| crystal | case | method | remark | magnitude of the difference between its faces' vacuum levels [eV] |
|---|---|---|---|---|
| isolated slab with 8 metal-atom layers built from bulk P21/c Hf0.5Zr0.5O2 in the (-101) orientation | Hf and Zr on alternating planes, each surface covered with 3 NH3 per 35 Å² cell | r2SCAN on r2SCAN+rVV10 geometries | not checked against measurements; some molecules are loosely bound and turn easily; sensitive to the arrangement of H | 0.00 |